Crystal & Symmetry & System & Theory & Remark & Result \\
\hline
SnSb3Te6 & - & Cl(Te) (site 3 of 6) in a sheet, 1 of 12 replaced & r2SCAN meta-GGA & - & near-Fermi-level density of states (DOS, window half-width ≈ 0.4 eV) 0.311 states/eV per atom \\
Pd2CuSn4 & C2/m & - & r²SCAN+D3(BJ)-ATM & - & near-Fermi-level density of states (DOS, window half-width ≈ 0.4 eV) 0.357 states/eV per atom \\
Nb2WSe2Te4 & P3m1, no. 156 & neutral V(Nb) (site 2 of 2), calculated in a cell of 36 atoms & DFT-LDA & - & near-Fermi-level density of states (DOS, window half-width ≈ 0.4 eV) 0.516 states/eV per atom \\
Mo3Ru & Pm-3n, no. 223 & neutral Mo(Ru), calculated in a cell of 32 atoms & HSE06 hybrid DFT & - & near-Fermi-level density of states (DOS, window half-width ≈ 0.4 eV) 0.809 states/eV per atom \\
WC-type ruthenium monoboride & - & Mg(Ru), 1 of 18 replaced & GGA-PBEsol & - & near-Fermi-level density of states (DOS, window half-width ≈ 0.4 eV) 0.305 states/eV per atom \\
MnCo3Se4 & P-43m, no. 215 & - & GGA-PBEsol & - & near-Fermi-level density of states (DOS, window half-width ≈ 0.4 eV) 0.880 states/eV per atom; near-E_F spin polarization -4.64 %; largest on-site spin moment 1.354 Bohr magnetons \\
titanium disilicide (TiSi2) & P3212, no. 153 & Ni(Ti), 1 of 9 replaced & GGA-PBEsol & - & near-Fermi-level density of states (DOS, window half-width ≈ 0.4 eV) 0.408 states/eV per atom \\
MgNiSi3 & I4mm, no. 107 & neutral V(Si) (5-fold site), calculated in a cell of 25 atoms & GGA-PBEsol & - & near-Fermi-level density of states (DOS, window half-width ≈ 0.4 eV) 0.387 states/eV per atom \\
Mo6GaSi & Pm-3 & Nb substituting for Mo, 1 in 24 & mBEEF & - & near-Fermi-level density of states (DOS, window half-width ≈ 0.4 eV) 0.450 states/eV per atom \\
YCu3Al2 & P6/mmm & neutral Al vacancy, 54-atom cell & GGA-PBEsol & - & near-Fermi-level density of states (DOS, window half-width ≈ 0.4 eV) 0.475 states/eV per atom \\
Fe14AlSi & P4/mmm, no. 123 & - & GGA-PBEsol & - & near-Fermi-level density of states (DOS, window half-width ≈ 0.4 eV) 1.001 states/eV per atom; near-E_F spin polarization 12.34 %; largest on-site spin moment 2.337 Bohr magnetons \\
Y2NiAl4Si2 & I4/mmm, no. 139 & - & TM & - & near-Fermi-level density of states (DOS, window half-width ≈ 0.4 eV) 0.333 states/eV per atom \\
Ti13Si3 & Pmm2, no. 25 & neutral V(Ti) (site 7 of 9), calculated in a cell of 32 atoms & r²SCAN+rVV10 & - & near-Fermi-level density of states (DOS, window half-width ≈ 0.4 eV) 1.020 states/eV per atom \\
Rh4Ag5 & I4/mmm, no. 139 & - & SOGGA & - & near-Fermi-level density of states (DOS, window half-width ≈ 0.4 eV) 1.266 states/eV per atom \\
LaYSbTe & R3m, no. 160 & - & HSEsol & - & near-Fermi-level density of states (DOS, window half-width ≈ 0.4 eV) 0.369 states/eV per atom \\
Hf2Ti3Nb3C4 & P3m1, no. 156 & neutral Hf(Nb) (site 1 of 3), calculated in a cell of 48 atoms & r2SCAN meta-GGA & - & near-Fermi-level density of states (DOS, window half-width ≈ 0.4 eV) 0.610 states/eV per atom \\
Zr3MoRu2Si3 & Cm & Ta substituting for Zr (site 1 of 2), 1 in 9 & r2SCAN meta-GGA & - & near-Fermi-level density of states (DOS, window half-width ≈ 0.4 eV) 0.353 states/eV per atom \\
TaMn2Ge & P4/mmm, no. 123 & - & DFT-LDA & - & near-Fermi-level density of states (DOS, window half-width ≈ 0.4 eV) 0.917 states/eV per atom; largest on-site spin moment 0.461 Bohr magnetons \\
Ta2WMoSe8 & P3m1, no. 156 & I(Se) (site 1 of 8), 1 of 24 replaced & rVV10 & - & near-Fermi-level density of states (DOS, window half-width ≈ 0.4 eV) 0.361 states/eV per atom \\
Mg3Y3PdCuAl & P3 & - & HSE06 hybrid DFT & - & near-Fermi-level density of states (DOS, window half-width ≈ 0.4 eV) 0.603 states/eV per atom \\
MgPd2Ga & Fm-3m, no. 225 & neutral V(Ga), calculated in a cell of 32 atoms & GGA-PBEsol & - & near-Fermi-level density of states (DOS, window half-width ≈ 0.4 eV) 0.417 states/eV per atom \\
CsCl-type CoFe & - & Os(Fe), 1 of 16 replaced & r²SCAN+rVV10 & - & near-Fermi-level density of states (DOS, window half-width ≈ 0.4 eV) 0.476 states/eV per atom; near-E_F spin polarization -36.17 %; total magnetic moment per cell 75.62 Bohr magnetons; largest on-site spin moment 3.108 Bohr magnetons \\
Zr5In & P-62m, no. 189 & Mo(Zr) (next to 2 In and 10 Zr), 1 of 30 replaced & HSE06 hybrid DFT & - & near-Fermi-level density of states (DOS, window half-width ≈ 0.4 eV) 0.633 states/eV per atom \\
Sc6As4TeS & C2/m, no. 12 & - & r²SCAN+SOC & - & near-Fermi-level density of states (DOS, window half-width ≈ 0.4 eV) 0.342 states/eV per atom; alloy formation enthalpy from the Immm parent compounds Sc3As2S and Sc3As2Te 5.928 meV/atom \\
Sr3Ga8 & C2/m & Sn substituting for Ga (site 2 of 4), 1 in 24 & r2SCAN meta-GGA & - & near-Fermi-level density of states (DOS, window half-width ≈ 0.4 eV) 0.323 states/eV per atom \\
Ti3CrC4 & R-3m & Ta substituting for Ti (site 2 of 2), 1 in 12 & r2SCAN meta-GGA & doubtful & near-Fermi-level density of states (DOS, window half-width ≈ 0.4 eV) 0.332 states/eV per atom; near-E_F spin polarization 50.60 %; total magnetic moment per cell 7.007 Bohr magnetons; largest on-site spin moment 1.892 Bohr magnetons \\
LaAg5Zn7 & C2, no. 5 & - & DFT-LDA & - & near-Fermi-level density of states (DOS, window half-width ≈ 0.4 eV) 0.449 states/eV per atom \\
Mg3Pt12Ge & P4/mmm & neutral Mg-on-Pt antisite (site 3 of 5), 32-atom cell & HSE06 hybrid DFT & - & near-Fermi-level density of states (DOS, window half-width ≈ 0.4 eV) 0.506 states/eV per atom \\
LaRhGa & P63/mmc, no. 194 & neutral V(Rh), calculated in a cell of 24 atoms & GGA-PBEsol & - & near-Fermi-level density of states (DOS, window half-width ≈ 0.4 eV) 0.788 states/eV per atom \\
Pt7Cu5 & Pmm2, no. 25 & - & HSE06 hybrid DFT & - & near-Fermi-level density of states (DOS, window half-width ≈ 0.4 eV) 0.466 states/eV per atom \\
YPtPdIn & P63mc & - & GGA-PBEsol & - & near-Fermi-level density of states (DOS, window half-width ≈ 0.4 eV) 0.532 states/eV per atom \\
Sc2Rh4Ag2B & I4/mmm, no. 139 & - & DFT-LDA & - & near-Fermi-level density of states (DOS, window half-width ≈ 0.4 eV) 0.394 states/eV per atom \\